First-principles data

## monoclinic ordered WGe0.5Si1.5 (C2/m, no. 12)
DFT (PBE) results
remark: doubtful: it includes the strain energy of another functional's geometry
formation enthalpy: -0.2 eV per atom

## orthorhombic Ti2TaNi6Pt3 (Pmm2, no. 25)
DFT (PBE) results
remark: doubtful: it includes the strain energy of another functional's geometry
formation enthalpy: -0.5 eV per atom